Calculated properties

TaCr2 [I4_1/amd] | HSE12s | calculated electronic band gap 0.0 eV